Simulation summary

- CeYRh2P2 in Pc: r2SCAN volume per atom 18.8 A^3/atom